First-principles data

formula, system, functional, remark, ionization energy [eV]
calcium chloride (CaCl₂), "two-dimensional structure, strained +2.4% along both in-plane axes", LDA, -, 8.24
Mo1 S6 W2, two-dimensional structure, PBE+rVV10L, -, 5.78
Hf2 Pt2 S5 Se3, "two-dimensional structure, strained +1.5% along both in-plane axes", HSE06@PBE, -, 6.26
ordered Mo₀.₅W₀.₅Te₂, two-dimensional structure, LDA, -, 5.00
indium(I) bromide (InBr), two-dimensional structure, r2SCAN, -, 5.38
Hf2 S3 Se3 Ti1, two-dimensional structure, PBE, -, 5.63
Sn3S2Se4, "sheet, +1.6% biaxial strain in its plane", PBEsol, doubtful, 6.11
gallium selenide (GaSe), two-dimensional structure, PBE, -, 5.77
ordered Mg₀.₅Zn₀.₅Cl₂, two-dimensional structure, SCAN, -, 8.37
S1 Se1 W1, two-dimensional structure, rSCAN, doubtful, 5.34
Bi1 Sb3 Se2 Te4, "two-dimensional structure, uniaxially strained in-plane by +1.6%, normal to a shortest lattice vector, remaining dimensions unchanged", PBE, -, 4.99
ordered MoS₁.₅Se₀.₅, two-dimensional structure, HSE06@PBE, doubtful, 5.71
cadmium chloride (CdCl₂), two-dimensional structure, HSE06, -, 8.89
Sb1 Sc1 Se2 Te1, two-dimensional structure, r2SCAN, doubtful, 4.91
Hf1 S5 Se1 Sn2, "two-dimensional structure, strained +0.75% along both in-plane axes", optB88-vdW, doubtful, 6.87
Hf1 S1 Se1, two-dimensional structure, r2SCAN+SOC, -, 6.80